{"formula": "Mg4GaSn", "sg": "P4/mmm, tetragonal", "xc": "r2SCAN meta-GGA", "basal-plane ρe-ph at 300 K [μΩ cm]": 15.27, "phonon-limited electrical resistivity ρc at 300 K [μΩ cm]": 17.76, "λe-ph": 0.314, "electronic mean free path ℓ at 300 K [nm]": 12.53}
{"formula": "Zr2AlC", "sg": "P63/mmc, hexagonal", "case": "keeping the Ta2AlC lattice", "xc": "r2SCAN meta-GGA", "basal-plane ρe-ph at 300 K [μΩ cm]": 23.85, "phonon-limited electrical resistivity ρc at 300 K [μΩ cm]": 51.45, "λe-ph": 0.422, "electronic mean free path ℓ at 300 K [nm]": 5.458}